Simulation summary

At the HSE06 level, Cu₃TlO₂ (P3̄m1) shows a magnetic moment per atom of 0.0 μB/atom.
At the HSE06 level, CuFeSe2 (I-42d) shows a calculated lowest direct bandgap of 1.52 eV.
According to r2SCAN+U, MoNiLi₃O₅ (P1̄) has a calculated density of 4.67 g/cm³ and an energy relative to competing phases of 37 meV atom⁻¹.
According to r2SCAN, Pt₃NiSc₄ (Im3̄m) has a formation energy per atom of -1.1 eV per atom.
At the r2SCAN level, Ti₂LaKO₆ (Amm2) shows a calculated density of 5.14 g/cm³ and an atomization energy per atom of 6.47 eV per atom.
At the r2SCAN level, HgPtBa₃ (I4mm) shows a magnetic moment per atom of 0.0 μB/atom.
At the r2SCAN, of the electrons alone, at long wavelengths level, Pb2SnClF5 (Cm) shows a birefringence of 0.024 and an optical refractive index of 1.977.
At the r2SCAN level, IrNiLu₂ (Fm3̄m) shows a calculated density of 13.75 g/cm³, an energy relative to competing phases of 5 meV atom⁻¹, an atomization energy per atom of 5.87 eV per atom and a DOS at the Fermi level of 0.48 per eV per atom.
At the PBEsol with the coupling to phonons level, Tl3Sb (R-3c) shows an electronic specific heat coefficient γ of 8.81 mJ/(mol K²).
At the a switching path (energies and Berry phases in r2SCAN) level, Ag₂TmSbS₄ (P2) shows an ideal switching field of 13.2 MV/cm.
At the r2SCAN level, ZnTe₂O₅ (Pbcn) shows a cell volume per atom of 15 Å^3/atom.
At the r2SCAN+U level, TiFe₂NiO₆ (R3) shows a calculated density of 5.14 g/cm³ and an energy relative to competing phases of 35 meV atom⁻¹.
At the LDA level, BeOs₂ (I4/mmm) shows a 58.4 nm reflectivity calculated with time-dependent DFT of 33.9 %, a 30.4 nm reflectivity calculated with time-dependent DFT of 1.26 %, a 1/α at 58.4 nm (TDDFT) of 4.8 nm and a 1/α at 30.4 nm (TDDFT) of 22.5 nm.
At the time-dependent LDA level, BiRbS₂ (R3̄m) shows a main peak position of the TDDFT energy-loss function of 17.8 eV.
At the r2SCAN level, orthorhombic RhLaO₃ (temperature: 300) shows a lattice contribution to the thermal conductivity at 300 K, maximized over direction (Boltzmann equation, r2SCAN functional) of 6.38 W/(m·K), a smallest principal value of the lattice thermal conductivity tensor at 300 K calculated with the r²SCAN functional of 5.84 W/(m·K), a r2SCAN anisotropy ratio (max/min) of the lattice thermal conductivity κL at 300 K of 1.1, a directionally averaged lattice thermal conductivity κl at 300 K for a monoisotopic composition (Peierls–Boltzmann equation, r2SCAN) of 6.12 W/(m·K), a mean phonon Γ/ω (r2SCAN, 300 K) of 2.1 % and a wave-like tunneling fraction of the lattice thermal conductivity at 300 K from the Boltzmann transport equation with r2SCAN of 6 %.
According to HSE06, Pb₂CaF₆ (Immm) has a calculated band-gap energy of 5.8 eV.